DFT results

compound	space group	case	functional	remark	result
Pb<sub>4</sub>Se<sub>2</sub>STe	Cm, #8	+2% uniaxial strain along [001]	HSE06	-	longest distance from S to its first shell of neighbours 3.182 Å
Sn<sub>3</sub>Ti<sub>2</sub>S<sub>7</sub>Se<sub>3</sub>	P3m1, #156	+1.5% uniaxial strain along [11-20], other dimensions held	rVV10	-	longest distance from S to its first shell of neighbours 2.624 Å
Mg<sub>6</sub>SSe<sub>2</sub>Te<sub>3</sub>	Pm, #6	-2.4% biaxial strain in the (100) plane	r2SCAN	-	longest distance from S to its first shell of neighbours 2.508 Å; strain normal to the (100) plane 2.476 %
PtSiS	Pca2<sub>1</sub>, #29	at 5 GPa	r2SCAN	-	longest distance from S to its first shell of neighbours 2.471 Å; change in volume -2.930 %
InS	Pnnm, #58	-0.5% biaxial strain in the (100) plane	r2SCAN	-	longest distance from S to its first shell of neighbours 2.554 Å; strain normal to the (100) plane 1.039 %
Zn<sub>2</sub>Mg<sub>2</sub>S<sub>3</sub>Te	Amm2, #38	-	HSE06	-	longest distance from S to its first shell of neighbours 2.522 Å
S	Cmme, #67	at 0.5 GPa	HSE06+D3	-	longest distance from S to its first shell of neighbours 1.860 Å; change in volume -6.167 %
Tl3Ga3SeS2Te3	P1	-	rVV10	-	longest distance from S to its first shell of neighbours 2.280 Å
orthorhombic SiS<sub>2</sub>	-	-0.75% uniaxial strain along [010]	r2SCAN+D3(BJ)	-	longest distance from S to its first shell of neighbours 2.128 Å
ZrHfS<sub>3</sub>Se	Pm, #6	+1% uniaxial strain along [001]	HSE06+D3	-	longest distance from S to its first shell of neighbours 2.568 Å; mean transverse strain -0.187 %
PbS	P2<sub>1</sub>/m, #11	at 1.5 GPa	r2SCAN	-	longest distance from S to its first shell of neighbours 3.221 Å; change in volume -5.720 %
Bi2S2Te	C2/m	+0.75% uniaxial strain along [100]	r2SCAN+D3(BJ)	-	longest distance from S to its first shell of neighbours 2.757 Å; mean transverse strain -0.263 %
GaRhS	Pmn2<sub>1</sub>, #31	-1% uniaxial strain along [010]	HSE06	-	longest distance from S to its first shell of neighbours 2.494 Å; mean transverse strain 0.350 %
LaAuSO2	P21	-1.2% biaxial strain in the (001) plane	HSE06	-	longest distance from S to its first shell of neighbours 2.313 Å; strain normal to the (001) plane 0.813 %
HfTlS<sub>2</sub>Cl	P2<sub>1</sub>/m, #11	-3% uniaxial strain along [010]	r2SCAN	-	longest distance from S to its first shell of neighbours 2.600 Å; mean transverse strain 0.736 %
CuCsS	Cmcm, #63	+1.2% uniaxial strain along [010]	r2SCAN	-	longest distance from S to its first shell of neighbours 2.148 Å; mean transverse strain -0.412 %
Mg<sub>2</sub>OS	Pmmn, #59	+0.8% biaxial strain in the (001) plane	r2SCAN	-	longest distance from S to its first shell of neighbours 2.810 Å; strain normal to the (001) plane -0.498 %
In<sub>2</sub>TeS	Pmn2<sub>1</sub>, #31	-	r2SCAN	-	longest distance from S to its first shell of neighbours 2.605 Å
Sc2S2Te	Immm	+3% biaxial strain in the (100) plane	r2SCAN	-	longest distance from S to its first shell of neighbours 2.651 Å; strain normal to the (100) plane -1.492 %
PtSnTiS<sub>6</sub>	R3, #146	+2.4% biaxial strain in the (0001) plane	r2SCAN+D3(BJ)	doubtful: the cells may differ in a second way, such as a distortion that only some of them made, so their differences needn't come from the stated change	longest distance from S to its first shell of neighbours 2.604 Å
SnS	Cmc2<sub>1</sub>, #36	-1.5% biaxial strain in the (001) plane	r2SCAN+rVV10	-	longest distance from S to its first shell of neighbours 2.641 Å; strain normal to the (001) plane 1.871 %
CsSiS<sub>3</sub>	P-1, #2	+0.75% uniaxial strain along [100]	r2SCAN	-	longest distance from S to its first shell of neighbours 2.412 Å; mean transverse strain -0.252 %
Zn<sub>5</sub>Se<sub>3</sub>STe	Cm, #8	+2% biaxial strain in the (001) plane	r2SCAN	-	longest distance from S to its first shell of neighbours 2.405 Å; strain normal to the (001) plane -2.195 %
orthorhombic GeS	Pnma, #62	-	r2SCAN+rVV10	-	longest distance from S to its first shell of neighbours 2.439 Å
Mo<sub>2</sub>WS<sub>4</sub>Te<sub>2</sub>	Cm, #8	-1% uniaxial strain along [010]	rVV10	-	longest distance from S to its first shell of neighbours 2.453 Å; mean transverse strain 0.256 %
Ti<sub>4</sub>HfS<sub>10</sub>	C2/m, #12	-0.8% biaxial strain in the (001) plane	r2SCAN+rVV10	-	longest distance from S to its first shell of neighbours 2.529 Å; strain normal to the (001) plane 0.645 %
Ga<sub>2</sub>S<sub>3</sub>	Imm2, #44	-0.5% biaxial strain in the (001) plane	r2SCAN	-	longest distance from S to its first shell of neighbours 2.319 Å; strain normal to the (001) plane 0.451 %
Pt<sub>3</sub>TeS<sub>2</sub>Se<sub>3</sub>	Cm, #8	-3% uniaxial strain along [010]	r2SCAN+D3(BJ)	-	longest distance from S to its first shell of neighbours 2.433 Å; mean transverse strain 1.953 %
In<sub>2</sub>Ag<sub>2</sub>SeS<sub>3</sub>	C2, #5	+1% biaxial strain in the (001) plane	HSE06	-	longest distance from S to its first shell of neighbours 2.597 Å; strain normal to the (001) plane -1.208 %
Au<sub>2</sub>SbAsS<sub>4</sub>	P1, #1	-3% biaxial strain in the (010) plane	r2SCAN	-	longest distance from S to its first shell of neighbours 2.767 Å; strain normal to the (010) plane 2.688 %
CoC<sub>2</sub>N<sub>2</sub>S<sub>2</sub>	C2/m, #12	at 0.5 GPa	r2SCAN+rVV10	-	longest distance from S to its first shell of neighbours 1.640 Å; change in volume -2.095 %
enargite-type Cu<sub>3</sub>PS<sub>4</sub>	-	+1.6% biaxial strain in the (001) plane	r2SCAN	-	longest distance from S to its first shell of neighbours 2.357 Å; strain normal to the (001) plane -0.863 %